- Ca3Au3PSb2 in P-6, S substituting for Sb (next to 6 Au and 3 Ca), 8.33% S: LDA density of states within about 0.4 eV of the Fermi energy 0.139 states/eV per atom